Computed values

When β-AlGaO3/β-AlIn0.25Ga0.75O3 on β-AlGaO3(010) is calculated with a dielectric-dependent hybrid with spin–orbit coupling, the electron barrier from the first layer into the second is -0.544 eV, the calculated first layer's gap is 6.405 eV and the calculated second layer's gap is 5.922 eV.

When a TiSi2 contact to N-terminated diamond(001) is calculated with r2SCAN, the interface energy is 2.12 J/m².

When 4H-SiC covered by a-Mg0.8Al0.2O1.1 is calculated with r2SCAN (remark: a learned potential made the glass), the insulator density is 2.866 g/cm³ and the insulator's optical permittivity is 2.799.

When Fm-3m TaN(100) on Pnma GdGaO3(001) is calculated with r2SCAN+rVV10 with HSE06 band edges (remark: this method failed a lab check: a barrier's change between two metals on one substrate; 4f levels left out), the electron barrier is 1.34 eV and the hole barrier is 4.48 eV.